β-TeO₃, silicon atom occupying a tellurium lattice site (Si_Te), site fraction 1/8 by DD-RSH-CAM -> cell spin magnetic moment 2 μB, largest local magnetic moment (spin contribution) 0.314 μB
scheelite-type RbReO₄, tungsten atom occupying a rhenium lattice site (W_Re), site fraction 1/8 by DFT-PBEsol -> cell spin magnetic moment 1 μB, largest local magnetic moment (spin contribution) 0.197 μB
SrCaNI [No. 186], neutral calcium vacancy (V_Ca), 32 atoms/cell by MGGAC -> cell spin magnetic moment 1.983 μB, largest local magnetic moment (spin contribution) 0.454 μB
YCuF₆ [No. 148], zinc atom occupying a copper lattice site (Zn_Cu), site fraction 1/4 by r²SCAN+rVV10 -> cell spin magnetic moment 7 μB, largest local magnetic moment (spin contribution) 1.268 μB